Calculated properties

With WC, we obtain for Cd at the Li position (Cd_Li) (9-fold site) in Na3As-type lithium phosphide (under +2% of biaxial strain in the (0001) plane, 1 in 54) (remark: doubtful: it includes the strain energy of another functional's geometry) a substitutional energy of 1.15 eV.